[PET-MAD-S 1.6 (machine-learned potential)] CsRbHfF6 in P3m1: transverse sound velocity vt of the polycrystalline aggregate = 1.616 km s⁻¹, elastic Debye temperature θD = 203.8 K
[SevenNet-l3i5+D3(BJ) (machine-learned potential)] SnGe2O6 in C2: transverse sound velocity vt of the polycrystalline aggregate = 1.825 km s⁻¹, elastic Debye temperature θD = 247.8 K